r2SCAN predicts that Ti3CuLa2O10 [#119] has an electron density-of-states effective mass of 4.7 mₑ, a conduction-band effective DOS at 300 K of 2.6e+20 cm^-3, an energy of the next same-spin conduction band above the lowest conduction band of 1.67 eV, an effective hole mass of 2.5 mₑ, a valence band DOS mass of 4.2 mₑ and a NV (300 K) of 2.1e+20 cm^-3.
r2SCAN gives Mn6NiGaN2 [Fm-3m] an average volume per atom of 12.1 Å^3/atom.
r2SCAN+rVV10 gives K2PbPaS4 [P2/m] a CBM effective mass of 9.80 mₑ.
r2SCAN+rVV10 predicts that La6SbAs3Se2 [#12] has a bare intraband plasma frequency ħω_p of 3.51 eV, an energy of the lowest-lying plasmon of 1.16 eV, a width of the transparent region above the plasmon frequency of 0.41 eV, a solar energy absorption of an opaque layer of 65 %, a T_vis of a 10 nm film of 51 % and a width of the hyperbolic region of 0.00 eV.
r2SCAN predicts that InBa2Si [#38] (remark: metallic, and in good metals electrons carry most of the heat) has a Pugh's ratio B/G of 1.59, a longitudinal wave speed cL of 3.36 km/s, a vt of 1.97 km/s, an average sound velocity of 2.18 km/s, a θD of 195 K and a minimal lattice thermal conductivity (k_min) of 0.37 W/(m K).
r2SCAN+rVV10 gives C18H10FeN4 [#2] a formation energy of 0.22 eV/atom.
r2SCAN predicts that Cd4Cu7As [#58] has a ρλ product along the least favorable axis of 19.0 ×10⁻¹⁶ Ω m².
r2SCAN gives Ag3F [#25] an average volume per atom of 16.1 Å^3/atom.
r2SCAN predicts that Li3RuH7 [P42/mnm] has an electron eff. mass (ab plane) of 0.55 mₑ and an electron effective mass along [001] of 1.4 mₑ.
r2SCAN gives Zr2FeRh [P4/mmm] a zz component of the Zr electric-field-gradient tensor in its principal axis system of 0.80 ×10²¹ V/m², an electric field gradient asymmetry η at the zirconium nucleus of 0.14, a Zr quadrupolar coupling magnitude of 3.39 MHz, a frequency of the uppermost Zr NQR line of 1.01 MHz, a zz component of the Fe electric-field-gradient tensor in its principal axis system of -0.70 ×10²¹ V/m² and an electric field gradient asymmetry η at the iron nucleus of 0.00.
r2SCAN+rVV10 shifted to the HSE06 gap gives SnBeK2Se4 [#82] a real part of the refractive index at 589 nm with the electric field perpendicular to c of 2.60 and an index of refraction for c-polarized light (589 nm) of 2.42.
r2SCAN+U gives VZnBi2O6 [#8] a net spin moment of 0.00 μB/atom.